Simulation summary

| compound | symmetry | functional | net magnetic moment [μB/atom] |
|---|---|---|---|
| Sr2CoTeO6 | P2_1/c | r2SCAN+U | 0.00 |
| LiSc2I6 | P-1 | r2SCAN+rVV10 | 0.00 |
| PtCrTe4 | P2/m | r2SCAN+rVV10 | 0.00 |
| MnS6F2 | C2/m | r2SCAN+rVV10 | 0.00 |
| ZrVF6 | Fm-3m | r2SCAN+U | 0.00 |
| C16H34Cu2N8O2PtS4 | P-1 | r2SCAN+rVV10 | 0.03 |
| LiCrP2S6 | C2/c | r2SCAN+rVV10 | 0.00 |
| NaGa2UBr8 | P2/m | r2SCAN+rVV10 | 0.00 |